DFT results

Mg2Hf5O12 (space group P-1)
functional: DFT (r2SCAN)
mass density: 8.58 g/cm3
energy above the lowest-energy combination of other phases: 42 meV atom⁻¹
atomization energy per atom: 7.23 eV atom⁻¹

Hg8Ir8O27 (space group P-4m2)
functional: DFT (r2SCAN)
mass density: 11.23 g/cm3
energy above the lowest-energy combination of other phases: 12 meV atom⁻¹
atomization energy per atom: 3.90 eV atom⁻¹
total DOS at the Fermi energy: 0.35 per eV per atom

Tc₃C₂ (space group P6₃/mmc, #194)
functional: DFT (r2SCAN)
mass density: 9.89 g/cm3
energy above the lowest-energy combination of other phases: 35 meV atom⁻¹
atomization energy per atom: 6.84 eV atom⁻¹
total DOS at the Fermi energy: 0.32 per eV per atom

CsHf₈N₁₀ (space group R3̄m, #166)
functional: r2SCAN+rVV10
mass density: 10.33 g/cm3
atomization energy per atom: 7.21 eV atom⁻¹
total DOS at the Fermi energy: 0.111 per eV per atom

Cu₈WMo₃Te₁₆ (space group P4̄m2, #115)
functional: r2SCAN+rVV10
mass density: 6.49 g/cm3
energy above the lowest-energy combination of other phases: 48 meV atom⁻¹
atomization energy per atom: 3.66 eV atom⁻¹

Y₂CBr₂ (space group R3̄m, #166)
functional: rev-vdW-DF2
mass density: 4.93 g/cm3
energy above the lowest-energy combination of other phases: -40 meV atom⁻¹

BaPdC₈ (space group Pmm2, #25)
functional: r2SCAN+rVV10
mass density: 4.77 g/cm3
energy above the lowest-energy combination of other phases: 114 meV atom⁻¹
atomization energy per atom: 6.88 eV atom⁻¹
total DOS at the Fermi energy: 0.16 per eV per atom

Ta2WC3 (space group P63mc)
functional: DFT-PBEsol
mass density: 15.00 g/cm3
energy above the lowest-energy combination of other phases: 52 meV atom⁻¹
total DOS at the Fermi energy: 0.14 per eV per atom

RbKBa₅Nb₈O₂₆ (space group Imm2, #44)
functional: DFT (r2SCAN)
mass density: 5.29 g/cm3
atomization energy per atom: 6.39 eV atom⁻¹

CaNi5In (space group R-3m)
functional: DFT (r2SCAN)
mass density: 7.51 g/cm3
energy above the lowest-energy combination of other phases: 12 meV atom⁻¹
atomization energy per atom: 4.12 eV atom⁻¹
total DOS at the Fermi energy: 0.63 per eV per atom

Ta5V16S40 (space group P2/m)
functional: DFT (r2SCAN)
mass density: 4.31 g/cm3
energy above the lowest-energy combination of other phases: 13 meV atom⁻¹
atomization energy per atom: 4.93 eV atom⁻¹
total DOS at the Fermi energy: 0.20 per eV per atom

Rh₃Ga₂Sn (space group P4/mmm, #123)
functional: DFT (r2SCAN)
mass density: 10.68 g/cm3
atomization energy per atom: 4.78 eV atom⁻¹
total DOS at the Fermi energy: 0.322 per eV per atom

CuNb3F18 (space group R-3)
functional: r2SCAN+rVV10
mass density: 4.01 g/cm3
energy above the lowest-energy combination of other phases: 14 meV atom⁻¹
atomization energy per atom: 4.88 eV atom⁻¹

YSnGe (space group Cmcm, #63)
functional: DFT (r2SCAN)
mass density: 6.50 g/cm3
energy above the lowest-energy combination of other phases: -11 meV atom⁻¹
atomization energy per atom: 4.43 eV atom⁻¹
total DOS at the Fermi energy: 0.40 per eV per atom

kesterite-type copper zinc tin selenide
functional: DFT (r2SCAN)
mass density: 5.63 g/cm3
energy above the lowest-energy combination of other phases: 6 meV atom⁻¹
atomization energy per atom: 3.30 eV atom⁻¹
experimental value: density = 5.62 g/cm³ (tetragonal, experimental)

Cu₂₈Be₃Ge₅ (space group P31m, #157)
functional: DFT (LDA)
mass density: 8.96 g/cm3
total DOS at the Fermi energy: 0.27 per eV per atom

Na₃Li(C₂O₄)₂ (space group P1̄, #2)
functional: r2SCAN+rVV10
mass density: 2.43 g/cm3
energy above the lowest-energy combination of other phases: 36 meV atom⁻¹
atomization energy per atom: 5.35 eV atom⁻¹

NaMg₂Hf₂Zr (space group P6̄m2, #187)
functional: r2SCAN+rVV10
mass density: 6.07 g/cm3
energy above the lowest-energy combination of other phases: 116 meV atom⁻¹
atomization energy per atom: 3.91 eV atom⁻¹
total DOS at the Fermi energy: 0.92 per eV per atom

Sc₂Hf₅NbN₈ (space group P3̄m1, #164)
functional: DFT (r2SCAN)
mass density: 10.81 g/cm3
energy above the lowest-energy combination of other phases: 21 meV atom⁻¹
atomization energy per atom: 7.22 eV atom⁻¹
total DOS at the Fermi energy: 0.22 per eV per atom

GdO₂ (space group C2/m, #12)
functional: r2SCAN+rVV10
mass density: 7.87 g/cm3
energy above the lowest-energy combination of other phases: -37 meV atom⁻¹
atomization energy per atom: 6.52 eV atom⁻¹

Ti₃Re₂₃Si₃ (space group R3m, #160)
functional: DFT (r2SCAN)
mass density: 17.58 g/cm3
atomization energy per atom: 7.16 eV atom⁻¹
total DOS at the Fermi energy: 0.69 per eV per atom

Cu₃Sc₂GaO₆ (space group P6₃/mcm, #193)
functional: DFT (r2SCAN)
mass density: 5.10 g/cm3
atomization energy per atom: 5.51 eV atom⁻¹

Cu3Sn (space group P63/mmc)
functional: DFT (r2SCAN)
mass density: 9.15 g/cm3
energy above the lowest-energy combination of other phases: 26 meV atom⁻¹
atomization energy per atom: 3.71 eV atom⁻¹
total DOS at the Fermi energy: 0.24 per eV per atom
experimental value: Cu3Sn (orthorhombic Cu3Ti type, Pmmn): density = 8.9 g/cm³

Ge₃B₇As₃N₇ (space group P3, #143)
functional: DFT (r2SCAN)
mass density: 3.48 g/cm3
energy above the lowest-energy combination of other phases: 9 meV atom⁻¹
atomization energy per atom: 5.83 eV atom⁻¹

Al5GeSe4 (space group P-3m1)
functional: DFT (r2SCAN)
mass density: 3.41 g/cm3
energy above the lowest-energy combination of other phases: 114 meV atom⁻¹
atomization energy per atom: 3.80 eV atom⁻¹
total DOS at the Fermi energy: 0.07 per eV per atom

Ba2CaO2I2 (space group I4/mmm)
functional: DFT (r2SCAN)
mass density: 5.10 g/cm3
energy above the lowest-energy combination of other phases: 84 meV atom⁻¹
atomization energy per atom: 4.66 eV atom⁻¹

GaAlSeS (space group R3m, #160)
functional: DFT (r2SCAN)
mass density: 3.58 g/cm3
energy above the lowest-energy combination of other phases: 50 meV atom⁻¹
atomization energy per atom: 3.83 eV atom⁻¹

CoPd₂ (space group Immm, #71)
functional: DFT (r2SCAN)
mass density: 10.83 g/cm3
energy above the lowest-energy combination of other phases: 31 meV atom⁻¹
atomization energy per atom: 4.29 eV atom⁻¹
total DOS at the Fermi energy: 0.60 per eV per atom

Y₂Si₃O₃N₄ (space group P2₁, #4)
functional: DFT (r2SCAN)
mass density: 4.28 g/cm3
energy above the lowest-energy combination of other phases: 1 meV atom⁻¹
atomization energy per atom: 6.52 eV atom⁻¹

OsSi2P4 (space group P1)
functional: DFT (r2SCAN)
mass density: 5.37 g/cm3
energy above the lowest-energy combination of other phases: 5 meV atom⁻¹
atomization energy per atom: 4.83 eV atom⁻¹

X1-lutetium monosilicate
functional: DFT (r2SCAN)
mass density: 7.83 g/cm3
energy above the lowest-energy combination of other phases: 18 meV atom⁻¹
atomization energy per atom: 7.04 eV atom⁻¹
experimental value: Lu2SiO5 (C2/c): density = 7.4 g/cm³

ThO(CO3) (space group P-62c)
functional: r2SCAN+rVV10
mass density: 7.42 g/cm3
energy above the lowest-energy combination of other phases: -15 meV atom⁻¹
atomization energy per atom: 7.14 eV atom⁻¹